| Compound | Space group | System | Theory | Heat of formation [eV per atom] | lab value |
|---|---|---|---|---|---|
| orthorhombic Ag₃SrNb₃O₁₀ | Fmm2, no. 42 | - | PBE | -2.04 | - |
| trigonal CeMg₅As₄ | P3̄m1, no. 164 | - | r2SCAN | -0.92 | - |
| monoclinic Al₃B₂P₅O₂₀ | P2₁, no. 4 | - | r2SCAN | -2.69 | - |
| LuY3S4I4 | Cmm2 | - | r2SCAN+rVV10 | -2.06 | - |
| MgFeMo2O8 | C2/m | - | r2SCAN+U | -2.12 | - |
| trigonal Ca(OH)₂ | P3̄m1, no. 164 | - | r2SCAN+D3 | -2.05 | formation enthalpy -235.8 kcal/mol (portlandite, 298 K) |
| L12 NbRh₃ | - | nonmagnetic calculation | r2SCAN | -0.57 | - |
| monoclinic La(OH)₃·H₂O | Pm, no. 6 | - | r2SCAN+D4 | -1.75 | - |
| orthorhombic KVO₃ | Pma2, no. 28 | - | r2SCAN+rVV10 | -2.53 | KVO3 (orthorhombic, Pbcm): formation enthalpy -1170 kJ/mol |
| tetragonal NaAgO | P4₂/ncm, no. 138 | - | r2SCAN | -0.87 | - |
| rhombohedral Ba₇Al₁₀ | R3̄m, no. 166 | - | r2SCAN | -0.30 | - |
| trigonal SrLa₃Al₈ | P3m1, no. 156 | - | r2SCAN | -0.45 | - |
| tetragonal Ti₃TaC₄ | I4/mmm, no. 139 | - | r2SCAN | -0.97 | - |
| CoH | P63mc | - | r2SCAN | 0.20 | - |
| LiCrVF6 | R3 | - | PBE | -2.68 | - |
| tetragonal BaPtSn₃ | I4mm, no. 107 | - | PBE | -0.68 | - |
| monoclinic K₂SrOsO₆ | P2₁/c, no. 14 | - | PBE | -1.70 | - |
| Ca2ScRuO6 | P21/c | - | r2SCAN | -2.77 | - |
| hexagonal CaHgTl | P6₃mc, no. 186 | - | r2SCAN | -0.44 | - |
| NaMnWBr6 | P312 | - | r2SCAN+U | -1.08 | - |
| rhombohedral K₃Au₃As₂ | R3̄m, no. 166 | - | r2SCAN | -0.58 | - |
| ThAuGe | P63/mmc | - | r2SCAN | -0.80 | - |
| triclinic ScGa₅(BO₃)₆ | P1̄, no. 2 | - | r2SCAN | -2.49 | - |
| rhombohedral Ba₃Nb₂O₈ | R3̄, no. 148 | - | r2SCAN | -3.16 | - |
| trigonal CrWCl₆ | P312, no. 149 | - | r2SCAN+U | -1.24 | - |
| Ba2Mn3As3F | P4/nmm | - | r2SCAN+rVV10 | -1.55 | - |
| CeNi3B2 | P6/mmm | - | r2SCAN | -0.38 | - |
| NaTh3PSe5 | Pmn21 | - | r2SCAN+rVV10 | -1.83 | - |
| orthorhombic Cr₅F₁₂ | C222, no. 21 | - | r2SCAN+U | -2.78 | - |
| cubic LaRuCdH₆ | F4̄3m, no. 216 | - | r2SCAN | -0.33 | - |
| tetragonal MnNb₂O₆ | P4₂/mnm, no. 136 | - | r2SCAN | -2.72 | - |
| FePd2Au | P4/mmm | - | r2SCAN | -0.14 | - |